Simulation summary

We ran r²SCAN on CsFeO2 in P63mc (element: Fe) and found that its range of ⁵⁷Fe Mössbauer isomer shifts across sites is 0.02 mm/s and its QS of ⁵⁷Fe is 0.37 mm/s.

We ran r²SCAN on monoclinic Fe₃O₃(OH)₂ in No. 11 (element: Fe) and found that its range of ⁵⁷Fe Mössbauer isomer shifts across sites is 0.36 mm/s and its QS of ⁵⁷Fe is 1.42 mm/s.